First-principles data

## ordered Sn0.5Ge0.5Se (space group Fd-3m)
PET-OMAD-S (machine-learned potential) results
heat of formation: -0.34 eV atom⁻¹

## MoNiF6 (space group R-3)
vdW-DF2 results
heat of formation: -2.51 eV atom⁻¹

## ordered NaSi0.75Ge0.25 (space group Pmm2)
PET-OMAD-S (machine-learned potential) results
heat of formation: 0.00 eV atom⁻¹

## GaFe5Ti4 (space group P4/mmm)
PBEsol results
heat of formation: -0.45 eV atom⁻¹

## MgAlGaHfO6 (space group R3)
PBEsol results
heat of formation: -2.88 eV atom⁻¹

## BiAg4 (space group C2/m)
r²SCAN results
heat of formation: 0.08 eV atom⁻¹

## Ta3HfC3Si (space group R3m)
r²SCAN results
heat of formation: -0.69 eV atom⁻¹

## Ti2HfB4 (space group Immm)
r²SCAN results
heat of formation: -0.97 eV atom⁻¹

## Ni7Ge3Si (space group P-6m2)
PBEsol results
heat of formation: -0.39 eV atom⁻¹

## Ca3PbSe4 (space group I4/mmm)
PET-OMat-S (machine-learned potential) results
heat of formation: -1.65 eV atom⁻¹

## In2AuCu2Co (space group P-4m2)
LDA results
remark: doubtful: it includes the strain energy of another functional's geometry
heat of formation: 0.06 eV atom⁻¹

## ordered Ba0.5Sr0.5BF5 (space group Imm2)
r²SCAN results
heat of formation: -3.60 eV atom⁻¹

## Mn2Sn (space group P-62m)
SCAN+rVV10 results
remark: doubtful: it includes the strain energy of another functional's geometry
heat of formation: 0.12 eV atom⁻¹

## AgPt5 (space group P4/mmm)
PET-OMAD-S (machine-learned potential) results
heat of formation: 0.02 eV atom⁻¹

## MgAsF5 (space group Immm)
RPA@r²SCAN results
remark: doubtful: it includes the strain energy of another functional's geometry
heat of formation: -2.60 eV atom⁻¹

## TiAsS4 (space group P2/m)
rVV10 results
remark: doubtful: it includes the strain energy of another functional's geometry
heat of formation: -0.72 eV atom⁻¹

## Y3Sc3Ta2O14 (space group C2)
LDA results
remark: doubtful: it includes the strain energy of another functional's geometry
heat of formation: -3.71 eV atom⁻¹

## ordered Ba0.5Sr0.5MgAg (space group Cmcm)
r²SCAN results
heat of formation: -0.20 eV atom⁻¹

## Ag2PbC2O6 (space group P-3)
SCAN results
remark: doubtful: it includes the strain energy of another functional's geometry
heat of formation: -1.10 eV atom⁻¹

## ZrBi2CaO6 (space group R3)
PBEsol results
heat of formation: -2.33 eV atom⁻¹

## Mg5Pt3 (space group Cmmm)
optPBE-vdW results
heat of formation: -0.73 eV atom⁻¹

## Sn4S5Te3 (space group P3m1)
r²SCAN+D3(BJ) results
heat of formation: -0.34 eV atom⁻¹

## Au3AgSn3 (space group Cm)
r²SCAN results
remark: doubtful: it includes the strain energy of another functional's geometry
heat of formation: -0.02 eV atom⁻¹

## ordered ZnHf0.5Zr0.5N2 (space group P2/m)
PET-MAD-S 1.6 (machine-learned potential) results
heat of formation: -1.11 eV atom⁻¹